Computed values

When Se on the P site in monoclinic In$_3$N$_2$P in Cc (substituted fraction x = 1/6) is calculated with PBEsol, the ΔE$_{sub}$ is -0.35 eV.

When Au substituting for Ru (4-fold site) in MgRu6As4 in P-6m2 (1 in 18) is calculated with r2SCAN, the ΔE$_{sub}$ is 0.73 eV.

We ran PET-MAD-S 1.6 (machine-learned potential) on Ag on the Hg site in monoclinic Zn$_2$HgMgSe$_4$ in Cm (substituted fraction x = 1/4) and found that its ΔE$_{sub}$ is 0.62 eV.

When Bi on the Al site (site 2 of 2) in D022 Al$_3$Ti in I4/mmm (substituted fraction x = 1/27) is calculated with vdW-DF3-opt1 (remark: doubtful: it includes the strain energy of another functional's geometry), the ΔE$_{sub}$ is 1.29 eV.

We ran r2SCAN on Rh substituting for Ir (next to 8 Ir and 4 Ni) in Ir3Ni4 in I4/mmm (1 in 15) and found that its ΔE$_{sub}$ is -0.03 eV.

We ran r2SCAN on O on the N site in rhombohedral Mo$_3$N$_2$ in R$\bar{3}$m (substituted fraction x = 1/14) and found that its ΔE$_{sub}$ is -1.09 eV.

We ran PBEsol on Pb on the In site (site 1 of 3) in monoclinic Ga$_3$In$_3$P$_2$Sb$_4$ in Cm (substituted fraction x = 1/9) and found that its ΔE$_{sub}$ is 0.78 eV.

We ran r²SCAN+rVV10 on N on the O site (site 4 of 5) in triclinic LiHFeAsO$_5$ in P$\bar{1}$ (substituted fraction x = 1/20) (remark: not the ground state; doubtful: it includes the strain energy of another functional's geometry) and found that its ΔE$_{sub}$ is 4.35 eV.